Computed values

Crystal  Space group  Method  Formation enthalpy [eV atom⁻¹]  measured
chalcopyrite ZnSiAs2  -  HSE06+D3  -0.2  formation enthalpy -92.9 kJ/mol
LiBeSb  No. 186  DFT (r2SCAN)  -0.3  -
C6N4  P42/mnm  hybrid DFT (HSE06)  0.7  -
zinc-blende GaP  F-43m  hybrid DFT (HSE06)  -0.5  formation enthalpy -100.2 kJ/mol (zincblende, 298 K)
HgCd2Te2Se  No. 36  r2SCAN+rVV10  -0.4  -
AgZnInTe3  No. 8  hybrid DFT (HSE06)  -0.5  -
Cu2Al2TeSe3  No. 5  r2SCANh  -0.7  -
Nb2Ni3Se8  Pbam  DFT (r2SCAN)  -0.7  -